Crystal  Symmetry  Theory  Remark  Result
hexagonal Fe6BGe2  P-62m, No. 189  MACE-MPA-0 (machine-learned potential)  -  heat of formation -0.15 eV atom⁻¹
tetragonal Ga2Cr5Hf  P-4m2, No. 115  PBEsol  without LO-TO splitting  ω_max(Γ) 346 cm⁻¹